Calculated properties

[PBEsol ΔSCF on r²SCAN+rVV10 geometries] clean GaN(10-10) surface, Ga atom (bonded to 3 C, and to N of the surface) of intact adsorbed GaMe3, coverage = 1.01/nm2 (remark: its lab check passed, but had no case like this; at best metastable, as a reacted form is lower): binding energy offset of the gallium 2p3/2 photoemission peak from the substrate's own peak = -0.68 eV
[HSE06 ΔSCF on r²SCAN+rVV10 geometries] hydroxylated β-Ga₂O₃(010) (5.8 terminal OH/nm², 5.8 bridging OH/nm²), surface Ga atom (bonded to 5 O, and to N of the adsorbate; 1.6 Å below the adsorbate-free surface's top heavy atom) beside the adsorbed product of the step O-H* + ZrCp(NMe2)3 → O-Zr(C5H5)(NMe2)2* + HNMe2, coverage = 0.73/nm2 (remark: its lab check passed, but had no case like this; the product may have lower forms): binding energy offset of the gallium 2p3/2 photoemission peak from the substrate's own peak = -0.26 eV